GaSe2 [P1], substitutional bromine on the selenium site, at (0.5, 0.89, 0.24) on Wyckoff site 1a, growth optimized to form this defect | r2SCAN+rVV10 with HSE06 band edges | ΔEf(q = +1) with the Fermi energy at the VBM 0.61 eV | ΔEf(q = 0) with the Fermi energy at the VBM 1.73 eV | ΔEf(q = -1) with the Fermi energy at the VBM 2.46 eV